{"compound": "gaseous [BCl2(OH)]2", "method": "PBE0-D3(BJ)", "central atom–central atom distance [Å]": 4.723}